DFT results

[rev-vdW-DF2] reaction Cu(acac)2(g) + 3 Al(C2H5)3(g) → CuAl(s) + 2 Al(C2H5)2(acac)(g) + 5 C2H4(g) + 5/2 H2(g), acac: acetylacetonate (remark: this method missed its lab check, putting depositions too far uphill): ΔE_rxn (electronic) = -1.28 eV, reaction free energy at 200 °C with each gas at 1 bar = -5.05 eV, reaction free energy at 300 °C with each gas at 1 bar = -5.70 eV, reaction free energy at 400 °C with each gas at 1 bar = -6.35 eV
[r2SCAN + transition-state theory] hydrogen interstitial (H_i) in amorphous In-Zn oxide with In:Zn = 5:1, sample #3, 174 atoms (remark: a learned potential made the glass; not checked against measurements): proton/deuteron diffusivity ratio (100 °C) = 3.7, proton/deuteron diffusivity ratio (200 °C) = 2.5, proton/deuteron diffusivity ratio (400 °C) = 1.8